AcZrO<sub>2</sub>N in Pnma; r2SCAN meta-GGA (remark: without LO-TO splitting); top zone-centre optical mode: 764 cm^-1
K<sub>2</sub>PdSi<sub>5</sub>S<sub>12</sub> in P4/n; HSE06 hybrid DFT; calculated min. direct gap: 2.65 eV
phosphorus(V) fluoride (PF<sub>5</sub>) in P6<sub>3</sub>/mmc; r2SCAN+rVV10; shear modulus G: 8 GPa; E-modulus: 19 GPa
Ba<sub>24</sub>HgHf<sub>5</sub>O<sub>36</sub> in P-1, (2-10) facet; r2SCAN meta-GGA; specific surface energy: 0.64 J m-2